{"formula": "Ni-Au compound Ni2Au", "sg": "P-3m1", "xc": "WC", "remark": "doubtful: it includes the strain energy of another functional's geometry", "E_f [eV/atom]": 0.23}
{"formula": "Nb2Ir2SiGe", "sg": "P-6m2", "xc": "r²SCAN+SOC", "E_f [eV/atom]": -0.68}
{"formula": "Zn-Pb-Bi compound ZnPbBi2", "sg": "P4/mmm", "xc": "r2SCAN meta-GGA", "remark": "doubtful: it includes the strain energy of another functional's geometry", "E_f [eV/atom]": 0.22}
{"formula": "manganese cobalt aluminum germanide Mn2Co4AlGe", "sg": "P4/mmm", "case": "(1+1) SL", "xc": "DFT (PBEsol)", "E_f [eV/atom]": -0.33}
{"formula": "LaAgCdP2", "sg": "P3m1", "xc": "PET-OMat-S (machine-learned potential)", "E_f [eV/atom]": -0.72}
{"formula": "Ge2InGaBi2Se2", "sg": "P3m1", "case": "1 + 1 superlattice", "xc": "MACE-MPA-0+D3(BJ) (machine-learned potential)", "E_f [eV/atom]": -0.13}
{"formula": "TiNbCo2Cu2", "sg": "P-3m1", "xc": "RPA@r²SCAN", "E_f [eV/atom]": 0.04}
{"formula": "CrTi2HfC2N2", "sg": "Cm", "case": "(4+4) SL", "xc": "DFT (PBEsol)", "E_f [eV/atom]": -1.14}